{"compound": "amorphous Sb38As7S55", "method": "r2SCAN", "remark": "a learned potential made the glass", "total dielectric constant (electronic + ionic)": 22.0}
{"compound": "amorphous Ge17Sb35Se48", "method": "r2SCAN", "remark": "a learned potential made the glass", "total dielectric constant (electronic + ionic)": 22.3}
{"compound": "amorphous In2O3-SiO2-Ga2O3 (30.5 mol% SiO2 and 7.6 mol% Ga2O3, balance In2O3)", "method": "r2SCAN", "remark": "a learned potential made the glass", "total dielectric constant (electronic + ionic)": 14.1}
{"compound": "amorphous ZnO-SiO2-In2O3-HfO2 (35.1 mol% SiO2, 17 mol% In2O3 and 9.4 mol% HfO2, balance ZnO)", "method": "r2SCAN", "remark": "a learned potential made the glass", "total dielectric constant (electronic + ionic)": 11.8}
{"compound": "amorphous Ta2O5-doped HfO2 (23.5 mol% Ta2O5)", "method": "r2SCAN", "remark": "a learned potential made the glass", "total dielectric constant (electronic + ionic)": 18.8}
{"compound": "amorphous Sn73Ge16Ga11 oxide", "method": "r2SCAN", "remark": "a learned potential made the glass", "total dielectric constant (electronic + ionic)": 13.3}
{"compound": "amorphous Ta2O5-Y2O3-Al2O3 (22 mol% Y2O3 and 19 mol% Al2O3, balance Ta2O5)", "method": "r2SCAN", "remark": "a learned potential made the glass", "total dielectric constant (electronic + ionic)": 16.2}
{"compound": "amorphous Ge25Sb8Se50Te17", "method": "r2SCAN", "remark": "a learned potential made the glass", "total dielectric constant (electronic + ionic)": 13.9}